Calculated properties

At the r2SCAN, from the optical spectrum level, Hf2AcN3 (#71) shows a plasma frequency ωp of the free electrons of 3.14 eV.

At the r2SCAN, from the optical spectrum level, ThCo2Ga3 (P6/mmm) shows a plasma frequency ωp of the free electrons of 1.76 eV.

At the r2SCAN, from the optical spectrum level, Ti3Sc2Ge4 (#14) shows a plasma frequency ωp of the free electrons of 2.35 eV.

According to r2SCAN, from the optical spectrum, FeTaB3 (#63) has a plasma frequency ωp of the free electrons of 3.28 eV.

At the r2SCAN, from the optical spectrum level, Cu7Ge3 (#12) shows a plasma frequency ωp of the free electrons of 7.12 eV.

According to r2SCAN+rVV10, from the optical spectrum, V2CrTe4 (#8) has a plasma frequency ωp of the free electrons of 1.60 eV.

According to r2SCAN+rVV10, from the optical spectrum, Sn2MgSb2 (#36) has a plasma frequency ωp of the free electrons of 2.89 eV.

According to r2SCAN+rVV10, from the optical spectrum, CuIn2Se4 (Fd-3m) has a plasma frequency ωp of the free electrons of 2.23 eV.